- hydroxylated monoclinic HfO2(001), with 7.6 bridging OH per nm², then modified (OH replaced by F: 5.7 per nm²), recoil ejection of HfF from the surface, kick along the outward normal to the group HfF as a whole with ligands that it shared with its neighbours, which has 4 Hf-O, 1 Hf-F and 1 F-Hf bonds to the surface and whose Hf lies 1.16 Å below the highest atom, 1.06 nm² cell at 0 K, one trajectory after a recoil of 16.4 eV, the departing fragment being the kicked atoms with any ligands that hung on them, less any that have broken away: r²SCAN molecular dynamics (remark: may be off, as the trajectory didn't conserve energy well) largest surface-ward force on the departing fragment 6.83 eV/Å, rise of the leaving fragment at the point of greatest force pulling it back 2.31 angstrom